Formula  Case  Method  Remark  Reaction barrier measured from the adsorbed reactant [eV]
the reaction CCOH* → CCO* + H* on Ru(0001)  -  RPBE//rev-vdW-DF2  -  1.10
reaction Mo((CH3)3CN)2(N(CH3)2)2* → Mo(CH3C(CH2)(CH3)N)((CH3)3CN)(N(CH3)2)2* + H* on Mo(110) precovered with 11.4 Si per nm²  supercell area of 1.75 nm²  rev-vdW-DF2  this method missed its lab check on clean surfaces' barriers; the surface itself rearranges  1.44
dissociation of adsorbed CH$_3$CH$_2$CH$_2$ into adsorbed CH$_3$CH$_2$CH and H on Rh(111)  -  RPBE//rev-vdW-DF2  -  0.24